{"formula": "VIr3In2", "sg": "P4/mmm, No. 123", "xc": "r2SCAN", "largest sphere-integrated spin magnetic moment [μB]": 0.87}
{"formula": "Rb3Bi2NpSe6", "sg": "C2/m, No. 12", "xc": "r²SCAN+rVV10", "electron effective mass along [100] [m0]": 0.44, "electron effective mass along the b axis [m0]": 0.48, "m_e* (⊥ ab) [m0]": 7.5}
{"formula": "LiSr2Pd4As3", "sg": "P-4m2, No. 115", "xc": "r2SCAN", "Drude plasma frequency [eV]": 3.37, "root mean square (RMS) electron velocity on the Fermi surface [×10⁵ m/s]": 4.45, "ρλ [×10⁻¹⁶ Ω m²]": 20.4, "ω_p,min [eV]": 2.72, "maximum Drude plasma frequency [eV]": 3.64, "ρλ along the most favorable axis [×10⁻¹⁶ Ω m²]": 16.8}
{"formula": "C7H6Cu2I2N2", "sg": "P21/c, No. 14", "xc": "r²SCAN+rVV10", "energy spacing of the two uppermost valence bands [eV]": 0.00}
{"formula": "La5ON4", "sg": "Immm", "xc": "r2SCAN", "elastic stiffness C11 [GPa]": 225, "elastic stiffness C12 [GPa]": 83.1, "elastic stiffness C13 [GPa]": 86.4, "elastic stiffness C22 [GPa]": 230, "elastic stiffness C23 [GPa]": 83.8, "elastic stiffness C33 [GPa]": 218}
{"formula": "C18H11O7PRe2", "sg": "P-1, No. 2", "xc": "r²SCAN+rVV10", "Re 5d PDOS per atom integrated over occupied states": 5.9, "centre of gravity of the occupied Re 5d states with respect to the top of the valence band [eV]": -2.64, "H 1s PDOS per atom integrated over occupied states": 0.7, "centre of gravity of the occupied H 1s states with respect to the top of the valence band [eV]": -5.92, "C 2p PDOS per atom integrated over occupied states": 2.6, "centre of gravity of the occupied C 2p states with respect to the top of the valence band [eV]": -5.28}
{"formula": "ScZr2Co3", "sg": "P-3m1, No. 164", "xc": "r2SCAN", "average Bader volume of Sc [Å^3]": 10.6, "average Bader volume of Zr [Å^3]": 14.5, "average Bader volume of Co [Å^3]": 19.2}
{"formula": "Mg3Rh2IrSn3", "sg": "P-62m, No. 189", "xc": "r2SCAN", "Drude plasma frequency [eV]": 3.73, "root mean square (RMS) electron velocity on the Fermi surface [×10⁵ m/s]": 4.43, "ρλ [×10⁻¹⁶ Ω m²]": 20.2, "ω_p,min [eV]": 3.05, "maximum Drude plasma frequency [eV]": 4.02, "ρλ along the most favorable axis [×10⁻¹⁶ Ω m²]": 19.8}
{"formula": "LiUBr6", "sg": "C2/c, No. 15", "xc": "HSE06", "calculated VBM–CBM gap [eV]": 2.94}
{"formula": "CoNiSi4", "sg": "R-3m, No. 166", "xc": "r2SCAN", "shortest Co–Si bond length [angstrom]": 2.28, "shortest Ni–Si bond length [angstrom]": 2.32}
{"formula": "AcNiF6", "sg": "C2/m", "xc": "r²SCAN+U", "mean Bader charge on nickel atoms [e]": 1.75, "mean Bader charge on actinium atoms [e]": 2.55, "mean Bader charge on fluorine atoms [e]": -0.72}
{"formula": "CdBrCl2", "sg": "P-1", "xc": "r²SCAN+rVV10 shifted to the HSE06 gap", "refractive index at 589 nm for light polarized nearly perpendicular to the ab plane": 1.74, "index of refraction at 12° to the a-axis for a wavelength of 589 nm": 1.77, "refractive index at 589 nm in a direction 14° from the b axis": 1.93}
{"formula": "Zr4Ru5In", "sg": "P4/mmm, No. 123", "case": "99Ru Mössbauer spectrum", "xc": "r2SCAN", "mean isomer shift δ with respect to metallic ruthenium [mm/s]": -0.20}
{"formula": "C5H6O3", "sg": "P212121, No. 19", "xc": "r²SCAN+rVV10 shifted to the HSE06 gap", "a-axis refractive index at 589 nm": 1.60, "n (E ∥ b, λ = 589 nm)": 1.55, "c-axis refractive index at 589 nm": 1.70}
{"formula": "Sr3AgO4", "sg": "P4/mmm", "xc": "r2SCAN", "N_4d(E_F) of Ag in states/(eV·Ag atom)": 0.24, "N_4d(E_F) of Sr in states/(eV·Sr atom)": 0.006, "N_2p(E_F) of O in states/(eV·O atom)": 0.13}
{"formula": "AgBi3O6", "sg": "P2/m, No. 10", "xc": "r2SCAN", "energy spacing of the two uppermost valence bands [eV]": 0.02}
{"formula": "Y3Mg3PdCuZn", "sg": "P-6, No. 174", "xc": "r2SCAN", "shortest Mg–Cu bond length [angstrom]": 2.70, "shortest Mg–Zn bond length [angstrom]": 2.91, "shortest Mg–Pd bond length [angstrom]": 2.95, "shortest Y–Pd bond length [angstrom]": 2.98}
{"formula": "Y7Cu3", "sg": "P63mc", "xc": "r2SCAN", "Y 4d PDOS per atom integrated over occupied states": 2.1, "E_F-referenced center of mass of the occupied Y 4d partial DOS [eV]": -1.28, "Cu 3d PDOS per atom integrated over occupied states": 9.7, "E_F-referenced center of mass of the occupied Cu 3d partial DOS [eV]": -3.38}
{"formula": "Mg2Rh2Zn3", "sg": "C2/m", "xc": "r2SCAN", "imaginary dielectric function ε_2 (interband only) at 3 eV": 10, "imaginary dielectric function ε_2 (interband only) at 5 eV": 7.2}
{"formula": "Mg3Au4Al7", "sg": "C2/m, No. 12", "xc": "r2SCAN", "elastic stiffness C46 [GPa]": 0.4}
{"formula": "Li3PoO3(OH)", "sg": "P21/m, No. 11", "xc": "HSE06", "calculated min. direct gap [eV]": 5.13, "calculated band-gap energy (incl. SOC) [eV]": 4.44, "calculated lowest direct energy gap with spin–orbit effects [eV]": 4.65}
{"formula": "LiAc2RuO6", "sg": "P21/c, No. 14", "xc": "r2SCAN", "mean Ru spin moment together with the spin it induces in its surroundings [μB]": 2.92}
{"formula": "Cs2MnP2O7", "sg": "Pnma, No. 62", "xc": "r²SCAN+U", "ratio of bulk modulus to shear modulus": 2.23, "longitudinal wave velocity [km s⁻¹]": 3.78, "transverse sound velocity [km s⁻¹]": 2.00, "v_m [km s⁻¹]": 2.24, "T_D [K]": 253, "minimum lattice contribution to the thermal conductivity [W/m-K]": 0.63}
{"formula": "C10H9Cl2HgN3", "sg": "P-1, No. 2", "xc": "r²SCAN+rVV10", "hole effective mass at 4 degrees from the crystallographic a direction [m0]": 2.2, "m_h at 21° to [001] [m0]": 5.2, "hole mass m_h along the reciprocal axis b* [m0]": 24}